First-principles data

Crystal & Space group & System & Functional & Remark & Relative energy E$_{rel}$ (reference: Ia-3 structure) [meV per atom] \\
\hline
indium(III) oxide & Pnma, no. 62 & - & DFT-r2SCAN & doubtful: it includes the strain energy of another functional's geometry & 230.8 \\
monoclinic yttria & C2/m, no. 12 & - & DFT-PBE & doubtful: it includes the strain energy of another functional's geometry & 49.58 \\
lanthana & P6/mmm, no. 191 & started as P-62m & DFT-PBE & - & 233.4 \\